formula & space group & system & functional & remark & result \\
\hline
second transition state in the aqueous cleavage of the Ge-O bond of Ge(OH)3-OSiH3 (a cluster model of SiGe's oxide) by HF2⁻ & - & 2 further explicit waters, etchant at 1 mol/L, associative path; at this point: Ge-O breaks and H transfer & ωB97M-V/SMD//B3LYP-D4 & - & Wiberg bond order between the central Ge and the leaving O 0.19; q_IAO(central Ge) 1.80 e; leaving O atom charge (IAO) -0.90 e \\
monoclinic ZrO2 & P21/c & Y on Zr's site & r²SCAN with HSE06 band edges & a further charge may be stable; this method missed its lab check & most positive stable charge 1 e; minimum stable charge q_min -1 e \\
GaN (hexagonal, P63mc) with 2.78% Sb occupancy on the N site (1.2×10²¹ cm⁻³) & - & periodic neutral impurities, r2SCAN lattice of the undoped host, spin-orbit coupling neglected & r2SCAN & not checked against measurements & computed ⟨E⟩ − E_VBM of the Sb p gap level 0.82 eV; computed bottom of the Sb p in-gap level, above E_VBM 0.37 eV; computed upper edge of the Sb p gap level relative to the VBM 1.29 eV; occupation of the in-gap Sb p state 100 %; Sb-atom weight of the Sb p gap level 37 % \\
OH-terminated m-HfO2(-111) (terminal OH: 2.3 nm⁻², bridging OH: 2.3 nm⁻²) & - & O atom (in Cl2OV; bonded to V, and to Hf of the surface) of the adsorbed product of the step O-H* + VOCl3 → O-VOCl2* + HCl, coverage 0.76 × 10¹⁴ cm⁻² & HSE06 ΔSCF on r²SCAN+rVV10 geometries & its lab check passed, but had no case like this; the product may have lower forms & BE(O 1s) relative to E_vac of the surface prior to adsorption (single-line experimental calibration) 535.87 eV; O 1s CLS relative to the substrate component 0.67 eV \\
reaction [CH3][N]1[SiH2]2[N]([CH3])[C]12[CH3]* → cyclo[C(CH3)(NCH3)N(CH3)SiH2]* on Ni/Si-terminated NiSi(010) (axes b < a < c) & - & - & harmonic transition-state theory on rev-vdW-DF2 & this method missed its lab check on barriers; a bond is so stretched that an adsorbate may be little more than its pieces; further bonds break past the saddle & log₁₀ of the forward rate constant k_f (s⁻¹) at 200 °C 7.3; log₁₀ of the forward rate constant k_f (s⁻¹) at 300 °C 8.4; log₁₀ of the forward rate constant k_f (s⁻¹) at 400 °C 9.2 \\
W((CH3)3CN)2(N(CH3)2)2 + O2 + CH3OH thermal ALD process for W on W(110) & - & doses: 10 Pa for 2 s then 100 Pa for 10 s then 100 Pa for 10 s, with 5 s purges & a mean-field microkinetic model on r²SCAN+rVV10//rev-vdW-DF2 (worse than guessing on published processes) & this model missed its lab check; the model has no sink for the precursor's carbon, so any that stays limits growth; saturation is unsure, as dense layers rebuild the surface; no growth of W, with solid W17O47 favoured; that may be false, as this functional puts deposition too far uphill & net growth per cycle (GPC) of W at 200 °C 0.00 atoms/nm² \\
CH3-passivated Si(111) surface with every top Si atom bonded to one CH3 & - & one impact of a neutral 25 eV Ar atom, perpendicular incidence, target point 0.1 Å from the highest Si, line 0.96 Å from H lying 2.3 Å above the top and 0.99 Å from H lying 2.3 Å above the top, substrate at 0 K & r²SCAN molecular dynamics & one trajectory, not a mean & maximum recoil energy E_r,max of H slab atoms 1.54 eV \\
amorphous multicomponent oxide with In, Ga and Zn cations in a mole ratio of 1:3:2 & - & O atom (bonded to 3 Ga; 1.54 Å from the defect) at an O vacancy (charge +2; the missing O was bonded to 2 Ga; nearest metals Ga at 1.6 Å, Ga at 2.7 Å, Zn at 2.8 Å, Ga at 3.1 Å and In at 3.5 Å) & HSE06 on r²SCAN geometries & such values missed their lab check; a learned potential made the glass; includes a lasting rearrangement of the glass & oxygen-17 quadrupolar coupling C_Q 6.00 MHz \\